[GGA-PBE] HfTiO4 [Pc], -1% uniaxial strain along [100] (remark: doubtful): hole mass (harmonic mean over directions) = 2.598 m_e
[revPBE] lead titanium tin oxide (Pb2TiSnO6) [P4mm]: hole mass (harmonic mean over directions) = 0.674 m_e
[GGA-PBE] spinel In2ZnO4 [Fd-3m], -1% [111] uniaxial strain (remark: doubtful): hole mass (harmonic mean over directions) = 1.657 m_e
[GGA-PBEsol] CeOSe [F-43m]: hole mass (harmonic mean over directions) = 1.193 m_e
[DFT-LDA] β-HfNBr: hole mass (harmonic mean over directions) = 0.965 m_e
[GGA-PBEsol] barium iron hafnium oxide (BaFe2HfO6) [R3], -2.4% (0001) biaxial strain (remark: doubtful): hole mass (harmonic mean over directions) = 2.349 m_e
[r2SCAN meta-GGA] indium aluminum antimonide (InAlSb2) [P3m1]: hole mass (harmonic mean over directions) = 0.131 m_e
[r2SCAN meta-GGA] ilmenite TiCdO3 (remark: doubtful): hole mass (harmonic mean over directions) = 1.701 m_e